First-principles data

Ag2TcCl6 (R-3) by HSE06 hybrid DFT → calculated energy gap 2.62 eV